DFT results

* Co3NiO8 [R-3m], sheet, 1 layer: DFT (r2SCAN) EA 7.8 eV
* Pb2CdSTe2 [P-3m1], (11-20) surface, 8.7 Å film: DFT (r2SCAN) EA 3.8 eV
* CuAg2 [P-3m1, No. 164], cadmium at the silver position (site 1 of 3), sublattice concentration 1/24: HSE12 density of states within about 0.4 eV of the Fermi energy 0.213 states/eV per atom
* HgKSe [C2/m, No. 12], (001)-oriented surface, film 14.5 angstroms in thickness: DFT (PBEsol) surface energy 0.1 J m⁻²
* Ga8Te2Se3S3 [P1, No. 1], neutral gallium-site vacancy (site 5 of 8), pure-element reservoirs, 32-atom supercell: DFT (LDA) (remark: doubtful: it includes the strain energy of another functional's geometry) ΔEf 2.3 eV
* AlZnRhIr [F-43m, No. 216]: DFT (r2SCAN) theoretical band-gap energy 0.0 eV
* D0c AlPt3, nickel at the aluminum position, sublattice concentration 1/8: DFT (PBEsol) density of states within about 0.4 eV of the Fermi energy 0.764 states/eV per atom, spin polarization near the Fermi level -9.23 %, total spin magnetic moment of the cell 1.226 μB, largest atomic spin magnetic moment 0.716 μB
* Al2InAs2Sb [P3m1, No. 156], neutral antimony-site vacancy (next to 4 In), pure-element reservoirs, 48-atom supercell: DFT (LDA) (remark: doubtful: it includes the strain energy of another functional's geometry) ΔEf 1.0 eV